{"formula": "orthorhombic titanium disilicide (TiSi2)", "sg": "Cmcm", "case": "Sc_{Si} center, most favorable crystallographically distinct site", "xc": "DFT-r2SCAN", "remark": "not checked against measurements", "defect formation energy of dissolved Sc, chemical potentials fixed by bulk Sc and bulk Si [eV]": 0.63}
{"formula": "hexagonal vanadium nitride (VN)", "sg": "P-6m2", "case": "Nb_{i} center", "xc": "RPBE on r2SCAN geometries", "remark": "not checked against measurements; it pushes an atom of V off its site", "dissolution energy of Nb, referenced to bulk Nb [eV]": 9.25}
{"formula": "cubic AlSc", "sg": "Pm-3m", "case": "Li_{Sc} center", "xc": "PBEsol on r2SCAN geometries", "remark": "not checked against measurements", "defect formation energy of dissolved Li, chemical potentials fixed by bulk Li and bulk Sc [eV]": 0.53}
{"formula": "Os", "sg": "P63/mmc", "case": "Mg on Os's site", "xc": "PBEsol on r2SCAN geometries", "remark": "not checked against measurements", "dissolution energy of Mg, referenced to bulk Mg [eV]": 1.25}
{"formula": "trigonal ditantalum nitride (Ta2N)", "sg": "P-31m", "case": "vanadium at an interstitial site", "xc": "optB86b-vdW on r2SCAN geometries", "remark": "not checked against measurements", "dissolution energy of V, referenced to bulk V [eV]": 6.40}
{"formula": "orthorhombic dimolybdenum carbide (Mo2C)", "sg": "Pbcn", "case": "Sn_{i} center", "xc": "optB86b-vdW on r2SCAN geometries", "remark": "not checked against measurements", "dissolution energy of Sn, referenced to bulk Sn [eV]": 7.36}
{"formula": "orthorhombic rhodium silicide (RhSi)", "sg": "Pnma", "case": "Zn_{Rh} center", "xc": "DFT-r2SCAN", "remark": "not checked against measurements", "defect formation energy of dissolved Zn, chemical potentials fixed by bulk Zn and bulk Rh [eV]": 2.06}
{"formula": "tetragonal titanium trialuminide (TiAl3)", "sg": "I4/mmm", "case": "P_{i} center, lowest-energy site, P coordinated by 5 Al and 4 Ti, host Al atoms pushed off their lattice sites, referenced to P2 gas", "xc": "r2SCAN+rVV10 on rescaled r2SCAN geometries", "remark": "not checked against measurements", "heat of solution without zero-point correction [eV]": 0.29, "solution energy with zero-point vibrational energy (ZPVE) evaluated at the r2SCAN level [eV]": 0.32}